Simulation summary

We ran PBEsol on monoclinic NbO₆Rb₂Ta [Pm] (on the lattice of K2TaNbO6) and found that its electron effective mass m* is 0.43 m0. When InAu7O4 [C2/m] (+3% biaxial strain in the (100) plane, other dimensions held) is calculated with PBE, the electron effective mass m* is 0.76 m0.